First-principles data

r²SCAN predicts that Y2PtAgGa4 (Amm2) has an electrons per atom (filled shells, Ga 4s) of 1.1, a band centre from the Fermi level (filled shells, Ga 4s) of -6.95 eV, an electrons per atom (filled shells, Ga 4p) of 2.3 and a band centre from the Fermi level (filled shells, Ga 4p) of -3.21 eV.
r²SCAN predicts that KNO2 (P2_1/c) has an electrons per atom (filled shells, K 3p) of 6.0, a band centre from the valence band top (filled shells, K 3p) of -12.09 eV, an electrons per atom (filled shells, N 2p) of 2.5, a band centre from the valence band top (filled shells, N 2p) of -5.90 eV, an electrons per atom (filled shells, O 2p) of 4.5 and a band centre from the valence band top (filled shells, O 2p) of -3.60 eV.
r²SCAN predicts that PdCu5Au4 (P4/mmm) has an electrons per atom (filled shells, Pd 4d) of 9.5, a band centre from the Fermi level (filled shells, Pd 4d) of -2.72 eV, an electrons per atom (filled shells, Cu 3d) of 9.8, a band centre from the Fermi level (filled shells, Cu 3d) of -2.47 eV, an electrons per atom (filled shells, Au 5d) of 9.7 and a band centre from the Fermi level (filled shells, Au 5d) of -4.85 eV.
r²SCAN gives Ra2La(CO3)3F (P2_1/m) an electrons per atom (filled shells, O 2p) of 4.8, a band centre from the valence band top (filled shells, O 2p) of -3.16 eV, an electrons per atom (filled shells, F 2p) of 5.7 and a band centre from the valence band top (filled shells, F 2p) of -3.32 eV.
r²SCAN gives RbTl2GaF6 (P2_1/c) an electrons per atom (filled shells, Ga 4s) of 0.4, a band centre from the valence band top (filled shells, Ga 4s) of -5.35 eV, an electrons per atom (filled shells, Ga 4p) of 0.6, a band centre from the valence band top (filled shells, Ga 4p) of -3.62 eV, an electrons per atom (filled shells, F 2p) of 5.6 and a band centre from the valence band top (filled shells, F 2p) of -2.21 eV.
r²SCAN gives ZrTi2Ga5 (I4/mmm) an electrons per atom (filled shells, Ga 4p) of 2.2 and a band centre from the Fermi level (filled shells, Ga 4p) of -3.63 eV.
r²SCAN gives Tl2Sb2OF10 (P2/c) an electrons per atom (filled shells, Tl 6s) of 1.9, a band centre from the valence band top (filled shells, Tl 6s) of -0.95 eV, an electrons per atom (filled shells, Tl 6p) of 0.3, a band centre from the valence band top (filled shells, Tl 6p) of -2.97 eV, an electrons per atom (filled shells, Sb 5s) of 0.6 and a band centre from the valence band top (filled shells, Sb 5s) of -7.92 eV.
r2SCAN+U gives RbFeMo2O8 (P-3m1) an electrons per atom (filled shells, Rb 4p) of 6.0, a band centre from the valence band top (filled shells, Rb 4p) of -8.00 eV, an electrons per atom (filled shells, Fe 3d) of 5.5, a band centre from the valence band top (filled shells, Fe 3d) of -5.40 eV, an electrons per atom (filled shells, Mo 4d) of 3.4 and a band centre from the valence band top (filled shells, Mo 4d) of -3.42 eV.
r2SCAN+rVV10 predicts that CH4BaN6O4 (P-1) has an electrons per atom (filled shells, Ba 5p) of 6.0, a band centre from the valence band top (filled shells, Ba 5p) of -10.48 eV, an electrons per atom (filled shells, C 2p) of 2.0, a band centre from the valence band top (filled shells, C 2p) of -5.80 eV, an electrons per atom (filled shells, O 2p) of 4.8 and a band centre from the valence band top (filled shells, O 2p) of -3.67 eV.
r²SCAN gives Ba2AuIn4Ga3 (P-4m2) an electrons per atom (filled shells, In 5p) of 2.2, a band centre from the Fermi level (filled shells, In 5p) of -3.04 eV, an electrons per atom (filled shells, Ga 4s) of 1.2, a band centre from the Fermi level (filled shells, Ga 4s) of -6.27 eV, an electrons per atom (filled shells, Ga 4p) of 2.4 and a band centre from the Fermi level (filled shells, Ga 4p) of -2.80 eV.
r²SCAN gives Hf4Ni3Ir (Pmm2) an electrons per atom (filled shells, Hf 5d) of 3.1, a band centre from the Fermi level (filled shells, Hf 5d) of -2.57 eV, an electrons per atom (filled shells, Ni 3d) of 8.8, a band centre from the Fermi level (filled shells, Ni 3d) of -2.32 eV, an electrons per atom (filled shells, Ir 5d) of 8.0 and a band centre from the Fermi level (filled shells, Ir 5d) of -3.47 eV.
r²SCAN predicts that Fr2Th(AsO4)2 (I4_1/amd) has an electrons per atom (filled shells, Th 6d) of 1.3, a band centre from the valence band top (filled shells, Th 6d) of -2.85 eV, an electrons per atom (filled shells, Th 5f) of 0.6, a band centre from the valence band top (filled shells, Th 5f) of -1.74 eV, an electrons per atom (filled shells, As 4s) of 0.5 and a band centre from the valence band top (filled shells, As 4s) of -7.64 eV.
r²SCAN predicts that ordered Sr0.75Ca0.25O (Pm-3m) has an electrons per atom (filled shells, O 2p) of 5.4 and a band centre from the valence band top (filled shells, O 2p) of -0.87 eV.
r2SCAN+U gives BaSrCoWO6 (R3m) an electrons per atom (filled shells, O 2p) of 5.1 and a band centre from the valence band top (filled shells, O 2p) of -2.83 eV.
r²SCAN predicts that Mg6Pd3Ag (P2_1/m) has an electrons per atom (filled shells, Pd 4d) of 9.7, a band centre from the Fermi level (filled shells, Pd 4d) of -3.15 eV, an electrons per atom (filled shells, Ag 4d) of 9.9 and a band centre from the Fermi level (filled shells, Ag 4d) of -5.33 eV.
r²SCAN gives Mo5Re24 (I-43m) an electrons per atom (filled shells, Mo 4d) of 5.2, a band centre from the Fermi level (filled shells, Mo 4d) of -2.81 eV, an electrons per atom (filled shells, Re 5d) of 5.9 and a band centre from the Fermi level (filled shells, Re 5d) of -3.41 eV.
r²SCAN gives PtTi6N4 (Cmcm) an electrons per atom (filled shells, Pt 5d) of 8.8, a band centre from the Fermi level (filled shells, Pt 5d) of -4.39 eV, an electrons per atom (filled shells, Ti 3d) of 2.6, a band centre from the Fermi level (filled shells, Ti 3d) of -3.09 eV, an electrons per atom (filled shells, N 2p) of 4.2 and a band centre from the Fermi level (filled shells, N 2p) of -5.42 eV.
r2SCAN+rVV10 predicts that Cs3RbK4Cl8 (R-3m) has an electrons per atom (filled shells, Cs 5p) of 6.0, a band centre from the valence band top (filled shells, Cs 5p) of -5.85 eV, an electrons per atom (filled shells, Rb 4p) of 6.0, a band centre from the valence band top (filled shells, Rb 4p) of -8.51 eV, an electrons per atom (filled shells, K 3p) of 6.0 and a band centre from the valence band top (filled shells, K 3p) of -10.85 eV.
r2SCAN+rVV10 predicts that LiCdTeI (R3m) has an electrons per atom (filled shells, I 5p) of 5.7 and a band centre from the valence band top (filled shells, I 5p) of -2.57 eV.
r2SCAN+rVV10 gives C12H14CaN8 (P2_1/c) an electrons per atom (filled shells, C 2p) of 2.7, a band centre from the valence band top (filled shells, C 2p) of -4.95 eV, an electrons per atom (filled shells, N 2p) of 3.7, a band centre from the valence band top (filled shells, N 2p) of -4.24 eV, an electrons per atom (filled shells, H 1s) of 0.7 and a band centre from the valence band top (filled shells, H 1s) of -6.91 eV.
r²SCAN gives AmP (Fm-3m) an electrons per atom (filled shells, Am 6d) of 2.0, an electrons per atom (filled shells, Am 5f) of 6.4, a band centre from the Fermi level (filled shells, Am 5f) of -0.47 eV, an electrons per atom (filled shells, P 3p) of 3.5 and a band centre from the Fermi level (filled shells, P 3p) of -1.68 eV.
r²SCAN predicts that Pt2B (Fm-3m) has an electrons per atom (filled shells, Pt 5d) of 8.8, a band centre from the Fermi level (filled shells, Pt 5d) of -4.04 eV, an electrons per atom (filled shells, B 2p) of 2.5 and a band centre from the Fermi level (filled shells, B 2p) of -5.52 eV.
r²SCAN gives Ti2MnIr2CuGa2 (P-4m2) an electrons per atom (filled shells, Cu 3d) of 9.7, a band centre from the Fermi level (filled shells, Cu 3d) of -3.48 eV, an electrons per atom (filled shells, Ga 4s) of 1.2, a band centre from the Fermi level (filled shells, Ga 4s) of -7.77 eV, an electrons per atom (filled shells, Ga 4p) of 2.7 and a band centre from the Fermi level (filled shells, Ga 4p) of -3.90 eV.
r2SCAN+U predicts that SrCeVO4 (I4mm) has an electrons per atom (filled shells, O 2p) of 5.0 and a band centre from the valence band top (filled shells, O 2p) of -4.07 eV.
r²SCAN gives Ni3Ge4 (C2/m) an electrons per atom (filled shells, Ni 3d) of 8.9, a band centre from the Fermi level (filled shells, Ni 3d) of -2.42 eV, an electrons per atom (filled shells, Ge 4s) of 1.5, a band centre from the Fermi level (filled shells, Ge 4s) of -8.81 eV, an electrons per atom (filled shells, Ge 4p) of 2.8 and a band centre from the Fermi level (filled shells, Ge 4p) of -4.01 eV.
r²SCAN gives Hf2NiSi (P2_1/m) an electrons per atom (filled shells, Hf 5d) of 3.1, a band centre from the Fermi level (filled shells, Hf 5d) of -2.10 eV, an electrons per atom (filled shells, Ni 3d) of 8.7, a band centre from the Fermi level (filled shells, Ni 3d) of -2.45 eV, an electrons per atom (filled shells, Si 3p) of 3.2 and a band centre from the Fermi level (filled shells, Si 3p) of -3.14 eV.
r2SCAN+rVV10 predicts that C4H8CuO6 (P-1) has an electrons per atom (filled shells, O 2p) of 4.8 and a band centre from the valence band top (filled shells, O 2p) of -4.20 eV.
r²SCAN gives CoPtGe (P2_1/m) an electrons per atom (filled shells, Ge 4p) of 2.9 and a band centre from the Fermi level (filled shells, Ge 4p) of -4.63 eV.
r²SCAN predicts that Fr4Ca3H10 (I4/mmm) has an electrons per atom (filled shells, H 1s) of 1.6 and a band centre from the valence band top (filled shells, H 1s) of -0.88 eV.
r²SCAN gives Y2Ni5Zn5 (Pmmm) an electrons per atom (filled shells, Y 4d) of 2.4, a band centre from the Fermi level (filled shells, Y 4d) of -2.66 eV, an electrons per atom (filled shells, Ni 3d) of 9.0, a band centre from the Fermi level (filled shells, Ni 3d) of -1.81 eV, an electrons per atom (filled shells, Zn 3d) of 9.9 and a band centre from the Fermi level (filled shells, Zn 3d) of -7.55 eV.
r²SCAN gives CePtAl2 (Cmcm) an electrons per atom (filled shells, Ce 5d) of 2.2, a band centre from the Fermi level (filled shells, Ce 5d) of -2.19 eV, an electrons per atom (filled shells, Ce 4f) of 1.1, a band centre from the Fermi level (filled shells, Ce 4f) of -0.28 eV, an electrons per atom (filled shells, Pt 5d) of 8.9 and a band centre from the Fermi level (filled shells, Pt 5d) of -4.14 eV.
r²SCAN gives CrFe3 (Pm-3n) an electrons per atom (filled shells, Cr 3d) of 5.2, a band centre from the Fermi level (filled shells, Cr 3d) of -2.64 eV, an electrons per atom (filled shells, Fe 3d) of 6.7 and a band centre from the Fermi level (filled shells, Fe 3d) of -2.96 eV.